CdMg3S4 (P-43m, no. 215) | DFT-HSE06 | calculated direct band gap: 3.83 eV | calculated energy gap including spin-orbit interaction: 3.80 eV
Au11BaZn(021) (C2/m, no. 12) | DFT-r2SCAN | surface energy: 0.84 J m⁻²